{"formula": "4H-silicon carbide", "sg": "No. 186", "case": "zinc substitutional on silicon (Zn(Si)), polytype 4H, site Si_h, q = -2, N_def = 1E20 cm^-3, carrier scattering excluded, direction-averaged", "xc": "r2SCAN + T-matrix and Boltzmann transport", "remark": "this method missed its lab check on dopants that give free carriers; the defect's scattering is probably a little low", "κL at 200 K [W m⁻¹ K⁻¹]": 359, "κL at 400 K [W m⁻¹ K⁻¹]": 146, "κL at 600 K [W m⁻¹ K⁻¹]": 97.6}